DFT results

| compound | symmetry | method | rigidity modulus [GPa] | elastic modulus (E) [GPa] |
|---|---|---|---|---|
| HfNb₆Mo₅ | No. 123 | DFT-PBEsol | 65 | 176 |
| Ni4Ru2Rh | I4/mmm | DFT (r2SCAN) | 116 | 301 |
| Li3Pt4Ge | R-3m | DFT (r2SCAN) | 69 | 179 |
| TaVTc₂ | No. 225 | DFT (r2SCAN) | 128 | 332 |
| C11b FeAl₂ | - | DFT (r2SCAN) | 120 | 274 |
| LaZnAl₃ | No. 107 | DFT (r2SCAN) | 52 | 128 |
| PtPo7O16 | C2 | DFT (r2SCAN) | 53 | 125 |
| ScTa₂S₆ | No. 12 | r2SCAN+rVV10 | 29 | 71 |
| ZnBeTe₂ | No. 115 | r2SCAN+rVV10 | 32 | 81 |
| La₇AcO₈Te₂Se₂ | No. 38 | r2SCAN+rVV10 | 35 | 90 |
| Ta₃ReC₂ | No. 99 | DFT (r2SCAN) | 162 | 411 |
| Ga3Rh5O12 | R3 | DFT (r2SCAN) | 104 | 273 |
| ilmenite ZnSnO₃ | - | r2SCAN+rVV10 | 52 | 143 |
| Sn2Sb2Se5 | P-3m1 | r2SCAN+rVV10 | 24 | 61 |
| YGaSe₃ | No. 160 | r2SCAN+rVV10 | 23 | 58 |
| V₂Be₅B₄ | No. 69 | DFT-PBEsol | 102 | 257 |
| OsCu₅AgBe₃ | No. 99 | DFT (LDA) | 69 | 184 |
| CaCo₅O₁₀ | No. 1 | r2SCAN+U | 57 | 148 |
| RbCrN₂ | No. 227 | DFT-PBEsol | 37 | 101 |
| Ag2NiO3 | C2/m | r2SCAN+U | 35 | 96 |
| La₆Mg₂₃Bi | No. 225 | DFT (r2SCAN) | 23 | 59 |
| Cd2InAlSb2Te2 | C2 | r2SCAN+rVV10 | 19 | 49 |
| chalcopyrite TlAgS₂ | - | r2SCAN+rVV10 | 12 | 33 |
| KSb | No. 62 | DFT (r2SCAN) | 8 | 21 |
| K₄Pr₂Se₃S₄ | No. 3 | r2SCAN+rVV10 | 20 | 50 |
| MgPdAs | I4/mmm | DFT-PBEsol | 31 | 85 |
| Co₁₂Pt₁₇ | No. 217 | DFT (r2SCAN) | 58 | 160 |
| Li₆La₃Bi₃Te₄O₂₄ | No. 214 | DFT (r2SCAN) | 54 | 141 |
| ordered ZnSb₁.₅As₀.₅ | No. 14 | DFT (r2SCAN) | 26 | 67 |
| TcGe₂ | No. 139 | DFT-PBEsol | 94 | 240 |
| rock-salt BaSe | Fm-3m | r2SCAN+rVV10 | 24 | 59 |
| Mg₄RhPd | No. 97 | DFT (r2SCAN) | 31 | 79 |